Mg_Al at the Σ3 (111)[1-10] STGB in CsCl-type NiAl, one solute per 0.57 nm² of boundary area by r²SCAN (remark: not checked against measurements; the fracture surfaces are metastable) → change in ideal work of separation per segregant atom, Rice-Wang thermodynamic model, segregant at its most favourable site on either fracture surface (negative if embrittling) -0.82 eV, solute-induced change in work of separation, with the solute at its most stable site on either fracture surface -0.23 J m-2, free surface segregation energy E_seg (bulk NiAl substitutional reference, solute in its lowest-energy site on either fracture surface, exothermic negative) -1.15 eV
H solute at the fcc Cu Σ5 (001) twist grain boundary, one solute per 0.64 nm² of boundary area by RPBE (remark: only its sign in r2SCAN was checked against measurements) → free-surface minus interface segregation energy per solute atom (Rice-Wang, negative = embrittling), with the solute at its as-cleaved surface site -0.32 eV
Pt at the Σ19 (116)[1-10] symmetric tilt grain boundary in bcc Mo, one solute per 0.61 nm² of boundary area by r²SCAN (remark: only its sign was checked against measurements) → change in ideal work of separation per segregant atom, Rice-Wang thermodynamic model, segregant at its most favourable site on either fracture surface (negative if embrittling) -0.43 eV, solute-induced change in work of separation, with the solute at its most stable site on either fracture surface -0.11 J m-2
Ru substituted at Ni sites of the NiAl(110)/wurtzite AlN(000-1) coincidence interface, N-terminated on the AlN side, solute coverage 1 atom per 0.93 nm², 8:11 coincidence cell, 12.4° rotation, AlN strained 3.7% and -2.7% by RPBE (remark: the same calculation in r2SCAN missed its lab check; an idealized interface, with no sites tried inside the AlN; the conductor would break within itself first) → Rice-Wang embrittlement energy per solute atom, signed negative for embrittlers and positive for cohesion enhancers, solute ending up on the NiAl fracture surface 0.25 eV